Q: What does HSE06 hybrid DFT give for Co at the Hf position in m-hafnium oxide (charge +2, spin 3/2, about C1 symmetry, nucleus: Co with 6 O at 1.84 to 1.97 Å, part of the defect and with the most spin) (remark: transition-metal guests' couplings missed their lab check; a lower, rearranged state exists; the ground state is unsure; the orbital term is left out, and may be large)?
A: The ⁵⁹Co principal A value of smallest magnitude is 12.3 MHz, the ⁵⁹Co principal hyperfine coupling constant (second largest in magnitude) is 13.7 MHz, the ⁵⁹Co principal hyperfine coupling constant of largest magnitude is -180 MHz and the core contribution to the ⁵⁹Co Fermi-contact hyperfine constant is -95.1 MHz.